Within HSE06 ΔSCF on r²SCAN+rVV10 geometries, a Co atom (in C12H10Co2O6; bonded to 5 C and Co, and to O of the surface) of reacted dicobalt hexacarbonyl tert-butylacetylene (rearranged) on clean m-HfO2(-111) (adsorbed at a surface density of 0.76 × 10¹⁴ per cm²) (remark: its lab check passed, but had no case like this; its calibration, in a metal, may not carry over; other products may be lower; less sure, as electrons probably drifted into a level that the hole pulls down; less sure for a transition metal in a compound) is found to have a core-level Co 2p3/2 binding energy (from the vacuum level of the adsorbate-free surface, calibrated to one measured line) of 786.94 eV.

the reaction Al(CH3CH(CH2)CH3)(EtCp)* → Al(EtCp)* + CH3CH(CH2)CH3* on Al-terminated RuAl(100) was studied in harmonic transition-state theory on optB88-vdW//rev-vdW-DF2 (remark: the same calculation in rev-vdW-DF2 missed its lab check on barriers), where its log10 of the forward rate constant in s⁻¹ (200 °C) equals 5.6, its log10 of the forward rate constant in s⁻¹ (300 °C) equals 7.2, its log10 of the forward rate constant in s⁻¹ (400 °C) equals 8.3 and its log10 of the backward rate constant in s⁻¹ (300 °C, per site at unit coverages) equals 9.5.

Ga-doped monoclinic Hf0.25Zr0.75O2 (P21/c) with Ga on 12.5% of cation sites and charge-compensating vacancies on 3.12% of O sites (cell and ions relaxed to zero stress, single Zr21Hf7Ga4O62 SQS cell) was studied in r²SCAN+rVV10, where its mean Bader charge of Ga equals 2.01 e, its mean Bader charge of Zr equals 2.67 e, its mean Bader charge of Hf equals 2.72 e and its mean Bader charge of O equals -1.34 e.

The Ge_Al–V_N pair in wurtzite AlN (P63mc, No. 186) (Q = +1, S = 1/2, point group ~Cs) was studied in DD-PBE0 on HSE06 geometries, where its net spin on all the Al atoms equals 0.45 electrons, its net spin on all the Ge atoms equals 0.23 electrons and its net spin on all the N atoms equals 0.33 electrons.

the reaction Ru(CH3)Cp(CO)2* → Ru(CH3)Cp(CO)* + CO* on Ru(0001) precovered with 7.5 CO per nm² (surface cell area 1.59 nm²) was studied in r²SCAN+rVV10//rev-vdW-DF2 (remark: the same calculation in rev-vdW-DF2 missed its lab check on clean surfaces' barriers), where its activation barrier from the adsorbed reactant equals 0.42 eV, its energy of the transition state relative to the gas-phase reactant equals -2.55 eV and its energy of the transition state less that on the clean surface, both relative to the gas equals 0.58 eV.

Within HSE06 on r²SCAN geometries, an In atom (bonded to 5 O; 3.90 Å from the defect) at an O vacancy holding two H (charge +2; as one H on metal and a hydroxyl; the missing O was bonded to 3 In and 1 Zn; nearest metals In at 2.1 Å, In at 2.3 Å, Zn at 2.3 Å, In at 2.6 Å and Ga at 3.3 Å) in amorphous phase of In-Ga-Zn-O with 4:1:1 cation stoichiometry (remark: such values missed their lab check, which had only other elements; a learned potential made the glass) is found to have a quadrupole coupling C_Q of ¹¹⁵In of -189 MHz.

Within DD-r²SCAN, the Ge_Si–Cl_i pair in c-Si (total magnetic moment 0 μB for q = +1 and 1 μB for q = 0) (remark: the pair isn't bound at some charges; such values missed their lab check) is found to have a relaxation energy (charge +1, from the geometry of charge 0) of 0.15 eV, a Huang Rhys factor (charge +1, from the geometry of charge 0) of 6.0, an effective phonon energy (charge +1, along the +1/0 configuration coordinate) of 25 meV, an effective phonon energy (charge 0, along the +1/0 configuration coordinate) of 13 meV and an emission width at 0 K (hole capture at charge 0) of 0.18 eV.

Within DFT-r2SCAN, grain boundary diffusion of Ru along the Σ7 (321)[-111] symmetric tilt boundary in fcc Rh (remark: this method missed its lab check; may depend on the cell's width) is found to have a migration barrier of the Ru interstitial or interstitialcy (along [1-45]) of 1.61 eV.

an extra Ga atom in amorphous Al3O3N (charge +1, Fermi level at mid-gap, mean over cells' lowest sites) was studied in HSE06 on r²SCAN geometries (remark: not checked against measurements; a learned potential made the glass), where its solution energy (against a free Ga atom) equals -1.43 eV.

Within DFT-r2SCAN, cleavage through a sheet of interstitial He in the (100) plane of Mo (Im-3m) (2.52 He per nm² or 1 per 4 primitive cells of the plane, neutral cell, cut between atomic planes 1.58 Å apart, with He in the crystal before cleaving) (remark: r2SCAN probably overstates the clean faces' magnetism) is found to have a Bader charge of He of -0.19 e, a shortest He-Mo distance of 1.925 Å and an expansion normal to the sheet of 0.12 Å.

Within PBE0-D3(BJ) on r²SCAN+rVV10 geometries, one N2 molecule in glassy MgAl2O4 (most favorable site in one cell, center to nearest glass atom 2.28 Å before insertion, shortest contact after insertion 2.10 Å for N–Mg) (remark: not checked against measurements; a learned potential made the glass; bonds of the glass change) is found to have a solution energy (from the free gas, negative if bound) of 0.71 eV.

Within DFT-PBEsol, Mo diffusion along the Ru(0001)/N-terminated TiN(111) coincidence interface (periodic interface cell with 16:13 surface cells, 13.9° between the lattices, TiN strain 0.3% × 0.3%) (remark: the same calculation in r2SCAN missed its lab check; an idealized interface) is found to have a segregation energy from its most stable site in bulk Ru (negative if bound) of -1.17 eV.

the transition state of the gas-phase protolysis SiH(N(CH3)2)3 + HI → SiHI(N(CH3)2)2 + HN(CH3)2 (singlet path, step 2 of 2) was studied in ωB97X-D3(BJ), where its magnitude of the imaginary frequency equals 88 cm-1 and its total Hirshfeld charge on the first reactant's atoms equals 0.24 e.

Within rev-vdW-DF2, an ordered monolayer of the carboxylic acid C7HF5O2 (R-COOH → RCOO* + ½ H2, R = pentafluorophenyl) on clean Cu(100) (molecular coverage 3.94 nm⁻², 2 per periodic cell) (remark: this kind of calculation missed its lab check; such changes were mostly too negative) is found to have a change in work function on coating of 0.57 eV.

the aqueous cleavage of the Si-O bond of SiF-O at a bridgehead of the cage Si(OSiH2O)3SiH (a cluster model of SiO2) by HF2⁻ (explicit solvation by 3 further H2O, 1 mol dm⁻³ etchant, by an associative mechanism) was studied in ωB97M-V/SMD//B3LYP-D4 (remark: this method missed its lab check), where its gas-phase electronic part of the Gibbs energy barrier at 25 °C equals -66.2 kJ/mol, its continuum solvation part of the Gibbs energy barrier at 25 °C equals 42.7 kJ/mol, its zero-point part of the Gibbs energy barrier at 25 °C equals 10.2 kJ/mol, its thermal enthalpy part of the Gibbs energy barrier at 25 °C equals 1.4 kJ/mol and its entropic (-TΔS) part of the Gibbs energy barrier at 25 °C equals 54.0 kJ/mol.

Within r²SCAN+rVV10, a shorted capacitor of wurtzite Al0.67Sc0.33N (0001) between Pt(111) electrodes (8 cation planes thick, ordered alloy with zigzag chains of the rarer cation, fcc Pt strained to fit the film, abrupt single-domain model, with Ta in place of the metal of the electrode's first plane at its top interface, at the bottom electrode) (remark: this method missed its lab check; an electrode reconstructed; includes any change in the interface's bonding) is found to have a change in the electron barrier on polarization switching (pointing away from the electrode minus toward it) of -0.39 eV and an effective screening length of -0.016 Å.

Within rev-vdW-DF2, the band of the O-H stretch of hydrogen-bonded OH bonded to Si (the 2nd highest in wavenumber of 3 such; one mode per cell) at the reacting site after the step O-H* + SiMe3(NEt2) → O-SiMe2(NEt2)* + CH4 on amorphous SiO2 slab bearing 4.1 OH per square nanometer of surface (cell area 1.5 nm²) (remark: such values missed their lab check in r2SCAN+rVV10; one small patch, and a learned potential made the glass; the product may have lower forms) is found to have a harmonic wavenumber of 3216 cm-1.

Chlorine trapped by the titanium vacancy in AlTi2C (P63/mmc, No. 194) (Cl adjacent to 3 Ti, after one Al hops from its regular site into the Ti vacancy) was studied in DFT-r2SCAN, where its vibrational energy ħω of Cl in the fixed host (lowest of three modes) equals 23 meV, its vibrational energy ħω of Cl in the fixed host (middle of three modes) equals 24 meV and its vibrational energy ħω of Cl in the fixed host (highest of three modes) equals 26 meV.

the fragmentation of surface-bound Ni(CH3NC(CH3)NCH2) into adsorbed atomic nickel and adsorbed CH3NC(CH3)NCH2 on the aluminum-terminated NiAl(100) facet was studied in r²SCAN+rVV10//rev-vdW-DF2 (remark: this method puts whole depositions too far uphill), where its reaction energy (each species adsorbed separately) equals -0.19 eV.

Within DFT-r2SCAN, a Ga atom (bonded to 4 O; 3.23 Å from the defect) at an O vacancy holding one H (charge -1; as H on metal; the missing O was bonded to 2 In, 1 Ga and 1 Zn; nearest metals In at 1.7 Å, Ga at 2.0 Å, In at 2.4 Å, Zn at 2.7 Å and Zn at 3.4 Å) in amorphous InGaZnO4 of low density (4.75 g/cm³) (remark: such values missed their lab check; a learned potential made the glass; it may ionize in a larger cell; metals trap two of the electrons, and in HSE06 such forms are almost never as stable as charge +1) is found to have a quadrupole coupling C_Q of ⁷¹Ga of -19.3 MHz and a field-gradient asymmetry η of 0.55.

The ligand transfer F* + SiHCl(CH3)2 → Cl* + SiHF(CH3)2, which hands Cl to a top Mg atom (originally bonded to 5 F) on (110) surface of MgF2 (1.58 nm² surface cell) was studied in rev-vdW-DF2//r²SCAN+rVV10 (remark: not checked against measurements; the ligand ends on another atom), where its reaction energy (from the most strongly bound state found to the separated products) equals 1.11 eV.

Within LAK + Landauer transport, Si substituting for Cu at the Σ5 (310)[001] symmetric tilt grain boundary in θ-CuAl2 (solute coverage of 1.1 nm⁻²) (remark: the same calculation in r2SCAN missed its lab check on pure metals' clean boundaries; may include another fault beside the boundary; the solute hardly binds there; the solute's site lies off the boundary plane; may not be converged) is found to have a specific resistance added to the clean boundary's of 0.067 fΩ m², a specific resistance of 0.591 fΩ m², a mean electron reflection probability of 35.0 % and a Landauer conductance per area of 0.5917 ×10¹⁵ S/m².

Within r²SCAN+rVV10, Gd on Ge's site in Ge4SeS3 (P-1) (an ordered alloy, on the 2i site with 3 S neighbours at a mean 2.44 Å) is found to have a Bader charge of the Gd atom (defect charge +1) of 1.91 e.

H interstitial in an amorphous In-Sc mixed oxide (In:Sc = 5:1 by moles of metal) (avg. over sites) was studied in DFT-r2SCAN (remark: a learned potential made the glass; not checked against measurements; only 4 of 12 sites gave a value; in r2SCAN it would probably ionise first at most sites), where its lowest single-hop barrier (charge -1, from H on metal to a hydroxyl) equals 1.02 eV.

Within binary-encounter-Bethe (BEB) theory on G0W0 levels//ωB97X-D3(BJ), gaseous Rh(C2H4)2 (name: bis(ethylene)rhodium) (remark: not checked against measurements) is found to have a total electron-impact ionization cross section at 50 eV of 19.7 Å², a total electron-impact ionization cross section at 70 eV of 20.4 Å², a total electron-impact ionization cross section at 100 eV of 19.7 Å², a total electron-impact ionization cross section at 200 eV of 15.6 Å², a total electron-impact ionization cross section at 500 eV of 9.13 Å² and a total electron-impact ionization cross section at 1000 eV of 5.53 Å².

Within r²SCAN ΔSCF on r²SCAN+rVV10 geometries, an S atom (in SH; bonded to H, and to 2 Zn of the surface) of reacted H2S (split into SH (on Zn) and H (on O)) on bare wurtzite ZnO(10-10) (coverage 0.75 per nm²) (remark: not checked against measurements; other products may be lower) is found to have a core-level S 2p3/2 binding-energy shift (relative to S bonded to 2 H in gaseous H2S) of -2.55 eV, an initial-state part of the S 2p3/2 shift (relative to S bonded to 2 H in gaseous H2S) of -0.02 eV and a final-state (screening) part of the S 2p3/2 shift (relative to S bonded to 2 H in gaseous H2S) of -2.53 eV.

perovskite CaTiO3 with 1 Zn for Ca in 8 formula units (stress-free, space group Pm, pseudocubic axes a ≤ b ≤ c) was studied in DFT-PBEsol (remark: not checked against measurements; the perovskite cell's tilts and polarity may come from its cation order), where its mean bond angle at the anions that join octahedra equals 151.6 degrees and its largest deviation of a cell angle from 90° equals 1.4 degrees.

Within DFT-r2SCAN, polar orthorhombic (Pca21) HfO2 with Ca on 6.25% of the cation sites and compensating vacancies on 3.12% of the O sites ((111) film at -2% biaxial strain, one quasi-random Hf30Ca2O62 cell, uniform polarization reversal with oxygen crossing the cation planes, through Pbcm) (remark: not checked against measurements) is found to have a switching barrier of 149.8 meV per formula unit, an energy of the reversed state relative to the start, with the dopants left in place of 1.2 meV per formula unit and a spontaneous polarization (half the charge switched along c) of 64.8 μC/cm².

Within r²SCAN+rVV10, Y-doped polar orthorhombic ZrO2 (Pca2₁) with Y on 12.5% of cation sites and charge-compensating vacancies on 3.12% of O sites ((001) layer biaxially strained by 0%, one Zr28Y4O62 quasirandom cell, no configurational averaging) (remark: not checked against measurements; a more distorted form of the stress-free polar phase is lower) is found to have a lattice constant a of 5.283 Å, a lattice constant b of 5.101 Å and a lattice constant c of 5.154 Å.

A Ru atom (in C14H17Ru; bonded to 7 C, and to 3 Ta of the surface) of reacted Ru(EtCp)2 (split into C14H17Ru (on Ta) and H (on Ta)) on bare Ta(110) (coverage 0.81 per nm²) was studied in PBEsol ΔSCF on r²SCAN+rVV10 geometries (remark: its lab check passed, but had no case like this; its calibration, in a metal, may not carry over; other products may be lower; less sure for a transition metal in a compound), where its core-level Ru 3d5/2 binding energy (from the Fermi level, calibrated to one measured line) equals 279.64 eV.

Within HISS, H_i in zircon-type ZrSiO4 (total magnetic moment 0 μB for q = +1 and 1 μB for q = 0) (remark: one charge is never the lowest (negative U); such barriers missed their lab check, and real ones can be far lower) is found to have a Marcus capture barrier (electron capture at charge +1) of 0.00 eV.

Within HSE06 ΔSCF, an added O atom (bonded to 3 Ga at 1.91 Å; 1.2 Å into the GaN from the interface at the N face (000-1) of GaN) at an N dangling bond (backed by three Ga) with O in place of the N (charge 0; 1.2 Å into the GaN from the interface at the N face (000-1) of GaN) in a stack of Al2O3 layer on the (0001) surface of GaN (remark: atoms' shifts narrowly missed their lab check; one small model of the interface; the glass has partly ordered; includes this model's interface dipole) is found to have a core-level O 1s binding-energy shift (relative to the mean line inside the amorphous Al2O3 without the defect) of -0.28 eV.